Task: estimate the DFT (PBE) result for Bi2TaSbO8 (Immm) (remark: doubtful: the cell and its end members may not have kept one structure).
Answer: energy of mixing from BiSbO4 and BiTaO4 in the Cmmm structure 17.17 meV/atom